DFT results

| compound | symmetry | theory | remark | mean electron mass [m_e] |
|---|---|---|---|---|
| Mg₂SiGePSb₃ | No. 1 | HLE16 | - | 0.12 |
| SrCaAuBi | No. 216 | LDA | doubtful: the gap is so narrow that the bands may be inverted | 0.10 |
| Ca4Bi6O13 | Amm2 | r²SCAN | doubtful | 0.37 |
| Cs₂ZnI₃Cl | No. 71 | r²SCAN+D4 | - | 0.50 |
| FrCs₃I₄ | No. 65 | r²SCAN | - | 0.35 |
| Be₂Cd₂Se₃S | No. 8 | r²SCAN+D3(BJ) | - | 0.20 |
| MgCu₂GeSe₃Te | No. 8 | HSEsol+SOC | - | 0.13 |
| Ba₂LuO₃Cl | No. 129 | r²SCAN+rVV10 | - | 0.62 |
| CsNbO₃ | No. 160 | r²SCAN+D3(BJ) | - | 1.62 |
| Cu₃TaSe₃Te | No. 160 | PBEsol | - | 1.04 |
| YTeH | P63/mmc | r²SCAN | - | 0.36 |
| Na3CuCl4 | I-42m | PBEsol | - | 0.42 |
| LiBeZrAu | No. 216 | r²SCAN | - | 0.99 |
| KICl | Cm | AM05 | - | 0.90 |
| BaMgSe2 | Cmcm | LDA | - | 0.42 |
| CdTl₂Cl₂ | No. 139 | LDA | - | 0.30 |
| RbAgSe | P4/nmm | PBEsol | - | 0.11 |
| PbSb2SnO6 | R3 | r²SCAN | - | 0.44 |
| Mg2Hg2Se3Te | P3m1 | HSE06 | - | 0.09 |
| CaMgSi | No. 216 | TPSS | - | 0.32 |
| KSnBrI₂ | No. 11 | r²SCAN+rVV10 | - | 0.66 |
| Li₃TaSSe₃ | No. 160 | r²SCAN | doubtful | 1.71 |
| AlAsO₄ | No. 65 | BLYP | - | 0.32 |
| Al₆PAs₅ | No. 21 | LDA | doubtful | 0.38 |